Calculated properties

When interstitial H in zircon-type hafnium silicate (charge 0, spin 1/2, about C2 symmetry, nucleus: O with 1 Si at 1.63 Å and 2 Hf at 2.12 to 2.26 Å, 2.49 Å from the atom with the most spin, mean of 2 alike) is calculated with HSE06 hybrid DFT (remark: this charge is never the stable one), the smallest-magnitude principal value of the ¹⁷O hyperfine tensor is -3.06 MHz, the intermediate-magnitude principal value of the ¹⁷O hyperfine tensor is -3.17 MHz, the largest-magnitude principal value of the ¹⁷O hyperfine tensor is -11.3 MHz and the A_iso^core(¹⁷O) is 1.87 MHz.
We ran HSE06 hybrid DFT on a defect pair of a B substitutional on Si and an As substitutional on Si in low quartz (silica) (charge +1, spin 1/2, about C1 symmetry, nucleus: O with 1 B at 1.49 Å and 1 Si at 1.70 Å, with the most spin) (remark: HSE06, which gave the structure, may spread the hole too far) and found that its smallest-magnitude principal value of the ¹⁷O hyperfine tensor is 43.4 MHz, its intermediate-magnitude principal value of the ¹⁷O hyperfine tensor is 43.5 MHz, its largest-magnitude principal value of the ¹⁷O hyperfine tensor is -230 MHz and its A_iso^core(¹⁷O) is 76.4 MHz.
We ran HSE06 hybrid DFT on a Mn substitutional on In in bixbyite indium oxide (charge +1, spin 3/2, on the In site with 6 O at a mean 2.18 Å, about S6 symmetry, nucleus: O with 4 In at 2.11 to 2.23 Å, 4.02 Å from the atom with the most spin, mean of 6 alike) and found that its smallest-magnitude principal value of the ¹⁷O hyperfine tensor is -0.04 MHz, its intermediate-magnitude principal value of the ¹⁷O hyperfine tensor is -0.25 MHz, its largest-magnitude principal value of the ¹⁷O hyperfine tensor is -0.83 MHz and its A_iso^core(¹⁷O) is -0.03 MHz.
When a vacancy of Al in theta-Al2O3 (space group C2/m) (charge -1, spin 1, on the Al site with 4 O at a mean 1.77 Å, about C2h symmetry, nucleus: O with 4 Al at 1.80 to 2.05 Å, 2.62 Å from the atom with the most spin, mean of 4 alike) is calculated with HSE06 hybrid DFT, the smallest-magnitude principal value of the ¹⁷O hyperfine tensor is -0.78 MHz, the intermediate-magnitude principal value of the ¹⁷O hyperfine tensor is -0.81 MHz, the largest-magnitude principal value of the ¹⁷O hyperfine tensor is -9.30 MHz and the A_iso^core(¹⁷O) is 2.17 MHz.